Computed values

- adsorbate-free Mo(110) against non-crystalline Si₃N₄ with 4.3 NH₂ and 4.3 NH per square nanometre, initial uptake of MoO2Cl2 after the inhibitor phenol (100 Pa; a layer with a one-molecule gap in each cell wherever it stays), p_precursor = 10 Pa: transition-state theory on rev-vdW-DF2//r²SCAN+rVV10 (no better than guessing on published processes) (remark: this method missed its lab check on sticking probabilities; first steps on ideal surfaces, not a film's selectivity; one patch of a glass that a learned potential made; the slab has a lower form; this approach missed its lab check on selectivity; uptake on Mo(110) may be too high) decadic logarithm of the uptake rate ratio r(Mo(110))/r(Si₃N₄) at 250 °C 2.6